## HfMoWTiO8 (Pm)
PBEsol results
remark: doubtful: the cell and its end members may not have kept one structure
energy of mixing from HfW2TiO8 and HfMo2TiO8 in the P2/m structure: -12.09 meV/atom